Simulation summary

When Ta(NH)I4* + H* → Ta(NH)I3* + HI* on the N-terminated ε-TaN(10-11) surface is calculated with harmonic transition-state theory on rev-vdW-DF2 (remark: this method missed its lab check on barriers; a much lower path may exist; a reactant or product has no intact minimum), the log10 of the forward rate constant in s⁻¹ (200 °C, per site at unit coverages) is -16.4, the log10 of the forward rate constant in s⁻¹ (300 °C, per site at unit coverages) is -11.2 and the log10 of the forward rate constant in s⁻¹ (400 °C, per site at unit coverages) is -7.4.

When trimethylgallium adsorbed on a full inhibitor layer of aniline (bound by aniline → C6H6N* + ½ H2; 2.6 per nm²), less one molecule per cell, on clean Mo(110) (slab cell with a surface area of 1.54 nm²) is calculated with optB88-vdW//r2SCAN+rVV10 (remark: not checked against measurements), the molecular adsorption energy (negative if bound) is -1.65 eV.

We ran HSE06 on r2SCAN geometries on a Ga atom (neighbours O at 1.83, 1.84, 1.85 and 1.89 Å; nearest metal Ga at 3.12 Å; 6.7 Å from the defect) at an O vacancy holding one H (charge 0; as H on metal; the missing O was bonded to 1 In, 1 Ga and 2 Zn; nearest metals Ga at 1.6 Å, Zn at 1.9 Å, In at 2.6 Å, Zn at 2.6 Å and Zn at 3.6 Å) in non-crystalline In–Ga–Zn oxide with [In]:[Ga]:[Zn] = 1:3:2 (remark: a learned potential made the glass; it may ionize in a larger cell; this form is never the stable one in HSE06) and found that its net s spin on the atom (in its PAW sphere) is 0.002 electrons, its net p spin on the atom (in its PAW sphere) is 0.002 electrons and its net d spin on the atom (in its PAW sphere) is 0.000 electrons.

We ran transition-state theory on optB88-vdW//r2SCAN+rVV10 on the reaction [C5H7O2]* + Ru(tmm)(CO)3 → [C5H7O2]Ru(tmm)(CO)2* + CO (Ru(tmm)(CO)3 = tricarbonyl(trimethylenemethane)ruthenium) at a full inhibitor layer of acetylacetone (enol) (bound by Hacac + NH2* → C5H7O2* + NH3; 3.4 per nm²) on a-Si3N4 with an areal density of 4.3 per nm² for NH2 and 4.3 per nm² for NH (lateral cell area 1.16 nm², under 10 Pa of gas) (remark: not checked against measurements; its edge-sharing tetrahedra may be unusually reactive; one patch of a glass that a learned potential made; the slab has a lower form; with estimated vibrations) and found that its Arrhenius activation energy of desorption of the gaseous product (250 °C) is 0.16 eV and its log10 of the rate constant of desorption of the gaseous product in s⁻¹ (250 °C) is 12.0.